Task: estimate the r²SCAN result for Mo₆NiZn₃N₂ (R32, No. 155).
Answer: bulk modulus 252 GPa